Simulation summary

gaseous GaF3(C2H4), name: (ethylene)trifluorogallium by B2GP-PLYP-D3(BJ)//ωB97X-D3(BJ) (remark: not checked against measurements) -> first vertical ionization energy 12.41 eV, adiabatic ionisation energy (cation relaxes to weakly associated fragments) 10.51 eV, electron affinity (adiabatic, anion rearranged) 1.82 eV, anion vertical detachment energy (after anion rearrangement) 3.22 eV
freestanding 6-cation-layer (2̄01) slab cleaved from bulk C2/m β-Ga₂O₃, indexed on a 12.2 × 3.0 × 5.8 Å cell, in-plane lattice relaxed, with areas as cut, bare by LDA on r2SCAN+rVV10 geometries (remark: not checked against measurements) -> specific surface energy (mean of both faces) 1.09 J/m^2, energy relative to the bulk β (C2/m) phase 254.5 meV per cation, abs(E_vac(top face) − E_vac(bottom face)) 0.00 eV
wurtzite AlN, substitutional B on the Al site, net spin 1 μB at charge +1 and 0 μB at charge 0 by HSE06 (remark: such values missed their lab check) -> effective phonon frequency ħΩ for charge state +1 in the +1/0 configuration coordinate diagram 48 meV, E_rel (q = 0, from the q = +1 geometry) 1.48 eV, Huang–Rhys S of the final charge state 0 after a vertical transition at the geometry of charge state +1 20, effective phonon frequency ħΩ for charge state 0 in the +1/0 configuration coordinate diagram 69 meV, PL band width W(0 K) for electron capture by the +1 state 0.48 eV
gaseous VCl3(NMe2)⁻, triplet, anion of: trichloro(dimethylamido)vanadium by PBE0-D3(BJ)//ωB97X-D3(BJ) (remark: the singlet is spin-contaminated, so the true gap is probably about twice this) -> singlet–triplet electronic energy gap (E_S − E_T) 0.53 eV
beta-Si₃N₄, Rh interstitial, net spin 0 μB at charge -1 and 1 μB at charge -2 by HSE06 + one-dimensional multiphonon theory (remark: one charge is never the lowest (negative U); such values missed their lab check badly, and real capture can be far faster) -> direct MPE electron capture cross section at 300 K (initial charge -1) 3.3e-20 cm², direct MPE electron capture cross section at 150 K (initial charge -1) 3.9e-22 cm², direct MPE electron capture cross section at 450 K (initial charge -1) 2.7e-19 cm², nonradiative electron capture coefficient at 300 K, direct multiphonon emission, for a center initially in charge state -1 4.6e-13 cm³/s, apparent activation energy for thermally activated electron capture, from σ_n(T) near 300 K, capture at charge -1 0.15 eV
unsupported (101) nanosheet comprising 8 cationic layers of orthorhombic Pbcn-HfO₂, indexed on a 4.9 × 5.7 × 5.2 Å cell, with 3 H2O taken up on each face per 41 Å² cell by one-shot HSE06 on r2SCAN+rVV10 orbitals and geometries (remark: this method missed its lab check; sensitive to the arrangement of H; the k-mesh can miss a band edge) -> ionisation energy from the bulk band edge (mean of both faces) 7.62 eV
gas-phase ion-pair dissociation e⁻ + VO₂F → VOF⁺ + O⁻ + e⁻ by B2GP-PLYP-D3(BJ)//ωB97X-D3(BJ) (remark: not checked against measurements) -> thermodynamic threshold (T = 0 K) 13.39 eV
clean Ir(111), Cl atom (bonded to Ta, and to Ir of the surface; one of 4 alike) of intact adsorbed TaCl5, coverage 0.98 per nm² by RPBE ΔSCF on r2SCAN+rVV10 geometries (remark: its lab check passed, but had no case like this) -> Cl 2p3/2 core-level binding energy relative to E_F (calibrated against one experimental peak) 198.31 eV
gas-phase electron-impact dissociative ionization Ti(O)H₂ + e⁻ → H⁺ + Ti(O)H + 2e⁻ by PBE0-D3(BJ)//ωB97X-D3(BJ) (remark: not checked against measurements) -> thermodynamic threshold (T = 0 K) 16.15 eV
aqueous cleavage of the Si-O bond of Si(CH3)(OH)2-OSiH3 (a cluster model of a low-k organosilicate) by HF with acetic acid, 3 further explicit waters, etchant at 1 mol/L, its parts already together, associative path by PBE0-D3(BJ)/SMD//B3LYP-D4 (remark: this method missed its lab check) -> Gibbs free energy barrier at 25 °C (largest rise from the reactants or any preceding minimum) 59.0 kJ mol⁻¹, log10 k (Eyring, per bond, k in s⁻¹, 25 °C, 1 M preassociated etchant) 2.5
non-crystalline In-Ga oxide of metal composition In:Ga = 1:1, O atom (neighbours Ga at 1.88 Å (which has 5 O), Ga at 2.05 Å (5 O), In at 2.10 Å (5 O), In at 2.37 Å (6 O)), defect-free, quenched sample 3 by HSE06 ΔSCF on r2SCAN geometries (remark: not checked against measurements; a learned potential made the glass) -> O 1s core-level binding energy shift relative to the O average in the defect-free film 0.11 eV
bare Mo(110), intact adsorbed CO2, coverage 0.89 per nm² by r2SCAN on r2SCAN+rVV10 geometries (remark: at best metastable, as a reacted form is lower) -> Φ (with adsorbate) 4.85 eV